First-principles data

amorphous InGaZnO4 (a-InGaZnO4), Ga atom (bonded to 4 O; 3.55 Å from the defect) at an O vacancy (charge 0; the missing O was bonded to 3 In and 1 Zn; nearest metals In at 1.7 Å, Zn at 1.7 Å, In at 2.3 Å, In at 2.6 Å and Ga at 3.6 Å) by r²SCAN (remark: such values missed their lab check; a learned potential made the glass; the sign means little, as η is near 1) → C_Q(⁷¹Ga) 13.3 MHz, asymmetry parameter of the nuclear quadrupole interaction 0.90